Computed values

[B3LYP-D4/C-PCM] the first transition state in the aqueous cleavage of the Si-C bond of SiF3-CH2Si(OH)3 (a cluster model of SiC or SiCO) by HF, 3 further explicit waters, etchant at 1 mol/L, associative path; at this point: Si-F forms and H transfer: interatomic distance r(Si-C) for the bond to the departing group = 1.834 Å, magnitude of the imaginary frequency ν‡ = 233 cm^-1, bond-forming Si–F distance = 2.325 Å, ∠(forming bond, bond to LG) = 85 degrees
[B3LYP-D4/C-PCM] intermediate in the aqueous cleavage of the Si-C bond of Si(OH)2-CH2 in the ring Si(OH)2CH2(SiH2CH2)2 (a cluster model of SiC or SiCO) by HF2⁻, 3 further explicit waters, etchant at 1 mol/L, associative path; at this point: adduct: interatomic distance r(Si-C) for the bond to the departing group = 1.887 Å, internuclear separation R(Si–F) of the new bond = 1.785 Å, angle subtended at the central atom by the added group and the leaving group = 90 degrees
[ωB97X-D3(BJ)] saddle point for the gas-phase AlH(CH3)2 + SiH(CH3)3 → AlH2(CH3) + Si(CH3)4 ligand-exchange reaction, on the singlet potential energy surface: r(Si–C) for the bond being formed = 2.43 Å, MBO of the forming Si–C bond = 0.40
[ωB97X-D3(BJ)] transition state of the gas-phase reaction RuCp2 + Si(NH2)(OSiH3)3 → Ru(NH2)Cp + Si(OSiH3)3(cyclo[CHCHCHCHCH]), singlet path, step 2 of 2; second reactant: a molecular model of an amino group on oxide; surface modeled: silicon oxynitride (remark: another of the model's groups binds in the highest saddle, which may lie too low): silicon–carbon distance for the bond that the reaction forms = 1.87 Å, Si-C Mayer bond order (bond formed by the reaction) = 1.02
[ωB97X-D3(BJ)] reactant complex of the gas-phase protolysis Si(CH3)3(N(CH3)2) + CH3C(O)OH → Si(CH3)2(N(CH3)2)(OC(CH3)(O)) + CH4, spin-zero state: d(Si–C) for the bond broken by the reaction = 1.87 Å, Mayer bond order of the Si–C bond broken in the reaction = 1.17, d(H–O) for the bond broken by the reaction = 1.02 Å, Mayer bond order of the H–O bond broken in the reaction = 0.87, silicon–oxygen distance for the bond that the reaction forms = 3.68 Å, Si-O Mayer bond order (bond formed by the reaction) = 0.00
[ωB97X-D3(BJ)] saddle point for the gas-phase SiH2ClCH3 + BH3 → SiH3Cl + BH2CH3 ligand-exchange reaction, on the singlet potential energy surface: breaking Si–C bond length = 2.26 Å, MBO(Si–C) for the breaking bond = 0.40, breaking B–H bond length = 1.26 Å, MBO(B–H) for the breaking bond = 0.48, r(Si–H) for the bond being formed = 1.66 Å, MBO of the forming Si–H bond = 0.45
[ωB97X-D3(BJ)] transition state of the gas-phase reaction CoCp(CO)2 + SiH(OSiH3)3 → CoH(CO)2 + Si(OSiH3)3(cyclo[CHCHCHCHCH]), singlet path; second reactant: a molecular model of a hydride; surface modeled: silica (remark: spin-contaminated): r(Si–C) for the bond being formed = 1.99 Å, MBO of the forming Si–C bond = 0.78
[B3LYP-D4/C-PCM] the intermediate in the aqueous cleavage of the Si-C bond of SiF3-C2H5 (a cluster model of a low-k film, as made or after a plasma) by HF, 3 further explicit waters, etchant at 1 mol/L, associative path; at this point: adduct: interatomic distance r(Si-C) for the bond to the departing group = 1.866 Å
[ωB97X-D3(BJ)] ligand-exchange pathway from SiH(CH2CH3)2(CH3) + Zn(C2H5)2 to SiH(CH2CH3)3 + Zn(C2H5)(CH3) in the gas phase: Si-C distance (new bond, first product) = 1.88 Å, Mayer's bond order for the new silicon-carbon bond in the first-listed product = 1.08, first product's Hirshfeld charge on silicon = 0.34 e, r(Zn–C) for the bond formed in the second product = 1.94 Å, Mayer bond order of the new Zn-C bond in the second product = 1.01, q_Hirshfeld(Zn) in product 2 = 0.48 e
[B3LYP-D4/C-PCM] second transition state in the aqueous cleavage of the Si-C bond of SiF3-C2H5 (a cluster model of a low-k film, as made or after a plasma) by water, 3 further explicit waters, in pure water, associative path; at this point: Si-C breaks and 2 H transfers: interatomic distance r(Si-C) for the bond to the departing group = 2.048 Å, magnitude of the imaginary frequency ν‡ = 1283 cm^-1
[ωB97X-D3(BJ)] saddle point for the gas-phase Pt(CH2CHCH2)2 + SiCl(CH3)3 → Pt(CH2CHCH2)Cl + Si(CH2CHCH2)(CH3)3 ligand-exchange reaction, singlet pathway, elementary step 2 of 2: silicon–carbon distance for the bond that the reaction forms = 2.03 Å, Si-C Mayer bond order (bond formed by the reaction) = 0.85
[B3LYP-D4/C-PCM] the second transition state in the aqueous cleavage of the Si-C bond of Si(OH)F2-CH3 (a cluster model of a low-k organosilicate) by water (helped by NH3), 3 further explicit waters, etchant at 1 mol/L, associative path; at this point: Si-C breaks and H transfer: interatomic distance r(Si-C) for the bond to the departing group = 2.106 Å, magnitude of the imaginary frequency ν‡ = 978 cm^-1
[ωB97X-D3(BJ)] SiCl(CH3)3 + HI → SiClI(CH3)2 + CH4 protolysis transition state in the gas phase, on the singlet potential energy surface: breaking Si–C bond length = 2.13 Å, MBO(Si–C) for the breaking bond = 0.61, breaking H–I bond length = 2.15 Å, MBO(H–I) for the breaking bond = 0.37, r(Si–I) for the bond being formed = 3.13 Å, MBO of the forming Si–I bond = 0.32